At the r²SCAN+rVV10 level, the reaction O-H* + HfCl4 → O-HfCl3* + HCl at a full inhibitor layer of (dimethylamino)trimethylsilane (bound by SiMe3(NMe2) + H* → SiC3H9* + C2H7N; 2.5 per nm²) on amorphous HfO₂ surface bearing 6.7 OH groups per nm² (slab cell with a surface area of 1.19 nm²) (remark: one patch of a glass that a learned potential made) shows a Bader charge of the reacting H atom at the transition state of 0.43 e, a Bader charge of the reacting Hf atom at the transition state of 2.57 e and a Bader charge of the reacting Cl atom at the transition state of -0.46 e. At the r²SCAN+rVV10 level, the reaction O-H* + Ru(acac)2(CO)2 → O-Ru(acac)(CO)2* + Hacac (Ru(acac)2(CO)2 = bis(acetylacetonato)dicarbonylruthenium) at a full inhibitor layer of bis(dimethylamino)dimethylsilane (bound by SiMe2(NMe2)2 + H* → SiC4H12N* + C2H7N; 2.1 per nm²), less one molecule per cell, on amorphous SiO2 with 4.1 OH per nm² (1.45 nm² cell) (remark: one patch of a glass that a learned potential made; the reference layer relaxed to a lower form; the slab has a lower form) shows a Bader charge of the reacting H atom at the transition state of 0.66 e and a Bader charge of the reacting Ru atom at the transition state of 1.39 e.